First-principles data

Crystal	Space group	System	Functional	Result
PbSrAsI	Pmm2	at a pressure of 1.5 GPa	PET-OMAD-S (machine-learned potential)	volume per atom 41.8 Å3/atom
WNbS2Se2	-	2D sheet, +0.75% in-plane biaxial strain	LDA	D(E) averaged from about 0.2 eV below to about 0.2 eV above E_F 0.515 states/eV per atom
YKS2	R-3m	-	PBEsol	hole conductivity effective mass (directional harmonic mean) 0.538 m₀
ZnMgSi2O6	R3	-	MACE-MPA-0+D3(BJ) (machine-learned potential)	volume per atom 9.0 Å3/atom
NbScSe4	P-6m2	-	r2SCAN	calculated bandgap 0.00 eV
WTa3C4	Pm-3m	-	MACE-MPA-0 (machine-learned potential)	formation enthalpy -0.43 eV/atom
MgZnO2	Pmn21	-1% biaxial strain in the (001) plane	rigid-ion Morse (force field)	volume per atom 12.4 Å3/atom
1T-TiSe2	P-3m1	+1.5% biaxial strain in the (0001) plane	PBE+D3(BJ)	lattice strain Δd/d_0 of the (0001) planes -0.746 %